DFT results

Calculations on diamond-cubic Ge (Fd-3m) with 3.12% of its atoms replaced by P (1.4×10²¹ cm⁻³) (periodic dopants in the neutral charge state, undoped r2SCAN lattice vectors, spin-orbit effects omitted, bottom of the conduction band taken at L) with HSE06 on r2SCAN geometries (remark: not checked against measurements; the band edge that is followed isn't the host's outermost in this method) yield a computed band gap of the undoped host of 0.733 eV.
With ωB97X-D3(BJ), we obtain for gaseous W(O)Me2⁺ (doublet, cation of: dimethyloxotungsten) a W-O distance of 1.649 Å, a W-C distance (center to ligand) of 2.044 Å, a C-W-C angle of 114 degrees and a C-W-O angle of 106 degrees.